{"compound": "α-quartz SiO2 (10-10) slab, vicinal silanol coverage 7.6 nm⁻²", "system": "etch step (*O)3Si(OH) + HF(g) + HF(g) → (*O)2SiF(OH) + *OH + HF(g) (HF breaking the Si-O back bond, with a second HF as the proton's relay), computational cell spanning 1.31 nm² in the surface plane", "method": "r²SCAN+rVV10", "highest occupied level of the slab (before the step, relative to vacuum) [eV]": -8.50, "lowest unoccupied level of the slab (before the step, relative to vacuum) [eV]": -2.06, "highest occupied level of the slab (after the step, with any gaseous product gone, relative to vacuum) [eV]": -8.36, "lowest unoccupied level of the slab (after the step, with any gaseous product gone, relative to vacuum) [eV]": -1.97}